At the SOGGA level, Ga2Nb3 (P4/mbm) shows a density of states within about 0.2 eV of the Fermi energy of 0.410 states/eV per atom.
According to r2SCAN, AlZr5 (Cmmm) (remark: doubtful: the average over energy may be far from the value at the Fermi level itself, and can even change the other way) has a density of states within about 0.2 eV of the Fermi energy of 1.031 states/eV per atom.
According to HISS, AuPd (R-3m) has a density of states within about 0.2 eV of the Fermi energy of 0.358 states/eV per atom and an average band velocity magnitude at EF of 7.656 10⁵ m/s.
At the HSEsol level, Sc2PSe (P4/mmm) shows a density of states within about 0.2 eV of the Fermi energy of 0.292 states/eV per atom and an average band velocity magnitude at EF of 8.018 10⁵ m/s.
According to r2SCAN+SOC, Pt5Rh (C2/m) (uniaxial strain ε = +3.6% along [100]) has a density of states within about 0.2 eV of the Fermi energy of 1.709 states/eV per atom, a ΔE vs. the undeformed cell of 10.83 meV per atom and a σ (uniaxial, tension positive) of 6.168 GPa.
At the LDA level, Mo5W2Zr (I4/mmm) (lattice parameters set to TaW2Mo5 values) shows a density of states within about 0.2 eV of the Fermi energy of 0.539 states/eV per atom.
According to HSE06, AuCu4Li5 (Cmmm) has a density of states within about 0.2 eV of the Fermi energy of 0.258 states/eV per atom.
At the HISS+SOC level, AuGeLa2 (Fm-3m) shows a density of states within about 0.2 eV of the Fermi energy of 0.957 states/eV per atom and an average band velocity magnitude at EF of 2.731 10⁵ m/s.
At the LDA level, Mo3V (Fm-3m) shows a density of states within about 0.2 eV of the Fermi energy of 0.544 states/eV per atom, an average band velocity magnitude at EF of 6.622 10⁵ m/s, a shear modulus (VRH average) of 113.7 GPa, a VRH-averaged elastic modulus E of 299.8 GPa, a C11 of 487.5 GPa and a C12 of 169.0 GPa.
According to HSE06, InPTi2 (P6_3/mmc) has a density of states within about 0.2 eV of the Fermi energy of 0.326 states/eV per atom.
At the SOGGA11 level, B4Rh2Ta (Immm) (uniaxial strain ε = -0.75% along [001]) shows a density of states within about 0.2 eV of the Fermi energy of 0.229 states/eV per atom, a ΔE vs. the undeformed cell of 0.678 meV per atom and a σ (uniaxial, tension positive) of -2.941 GPa.
According to SCAN, CoIrNbRu (Pmmm) (pressure: 3 GPa) has a density of states within about 0.2 eV of the Fermi energy of 0.750 states/eV per atom and an average band velocity magnitude at EF of 4.267 10⁵ m/s.
At the HSE06 level, PdS2F (C2221) shows a density of states within about 0.2 eV of the Fermi energy of 0.268 states/eV per atom.
According to optB88-vdW, Al4ScTi2 (I4/mmm) has a density of states within about 0.2 eV of the Fermi energy of 0.961 states/eV per atom.
According to mBEEF, MgPt2ScY (I-4m2) has a density of states within about 0.2 eV of the Fermi energy of 0.679 states/eV per atom.
At the rev-vdW-DF2 level, Ag2Al2Cu2HfZr (P-4m2) (lattice parameters set to HfZrPd2Cu2Al2 values) shows a density of states within about 0.2 eV of the Fermi energy of 0.336 states/eV per atom.
At the SCAN+rVV10 level, YScAs2 (R-3m) (on the lattice of YScSb2) shows a density of states within about 0.2 eV of the Fermi energy of 0.073 states/eV per atom.
According to optB88-vdW, NbPt (Pmma) has a density of states within about 0.2 eV of the Fermi energy of 0.884 states/eV per atom and an average band velocity magnitude at EF of 3.996 10⁵ m/s.
According to N12, CaSiZn (C2/m) has a density of states within about 0.2 eV of the Fermi energy of 0.316 states/eV per atom.
At the optB86b-vdW level, Ba3CoO6 (C2/m) shows a density of states within about 0.2 eV of the Fermi energy of 0.712 states/eV per atom, a spin polarisation in the vicinity of the Fermi level of -97.58 % and a maximum site-projected spin moment of 1.495 μB.
According to r2SCAN+SOC, ordered Pd2Ge0.5Si0.5 (P4/mmm) has a density of states within about 0.2 eV of the Fermi energy of 0.316 states/eV per atom.
At the LDA level, Ag3Ba2LiY2 (I4mm) (uniaxial strain ε = -0.5% along [001]) shows a density of states within about 0.2 eV of the Fermi energy of 0.828 states/eV per atom, a ΔE vs. the undeformed cell of 0.076 meV per atom and a σ (uniaxial, tension positive) of -0.244 GPa.
According to r2SCAN+SOC, InMg3Rh3 (R-3m) has a density of states within about 0.2 eV of the Fermi energy of 0.272 states/eV per atom.
At the TASK level, AlAsGaN (R3m) shows a density of states within about 0.2 eV of the Fermi energy of 0.061 states/eV per atom.
At the OFR2 level, Ag2Cu3Ir (P-3m1) shows a density of states within about 0.2 eV of the Fermi energy of 0.537 states/eV per atom.
According to LDA, ordered ScAs0.25Sb0.75 (Cmmm) has a density of states within about 0.2 eV of the Fermi energy of 0.186 states/eV per atom.
According to LDA, AlB2-type vanadium diboride (uniaxial strain ε = +1.5% along [0001]) has a density of states within about 0.2 eV of the Fermi energy of 0.404 states/eV per atom, an average band velocity magnitude at EF of 4.951 10⁵ m/s, a ΔE vs. the undeformed cell of 2.479 meV per atom and a σ (uniaxial, tension positive) of 7.219 GPa.
At the HSE06 level, NbPt2 (Immm) (+3% [010] uniaxial strain, lateral dimensions fixed) shows a density of states within about 0.2 eV of the Fermi energy of 0.432 states/eV per atom, an average band velocity magnitude at EF of 7.747 10⁵ m/s, a ΔE vs. the undeformed cell of 16.25 meV per atom and a σ (uniaxial, tension positive) of 10.92 GPa.
According to HSE06, CuGaRhTi (F-43m) (ε_biax = +2.4% in the (111) plane, all other strains zero) has a density of states within about 0.2 eV of the Fermi energy of 0.630 states/eV per atom, an average band velocity magnitude at EF of 3.786 10⁵ m/s, a ΔE vs. the undeformed cell of 18.67 meV per atom and a direction-averaged in-plane stress σip (positive for tension) of 8.519 GPa.
At the LDA level, HgPb4S3Se2 (I4mm) shows a density of states within about 0.2 eV of the Fermi energy of 0.206 states/eV per atom.
According to AM05, rock salt zirconium nitride ((110) in-plane biaxial strain of +1.6%) has a density of states within about 0.2 eV of the Fermi energy of 0.338 states/eV per atom and an average band velocity magnitude at EF of 9.894 10⁵ m/s.
According to AM05, IrRhRuW (Pmmm) has a density of states within about 0.2 eV of the Fermi energy of 0.488 states/eV per atom and an average band velocity magnitude at EF of 5.514 10⁵ m/s.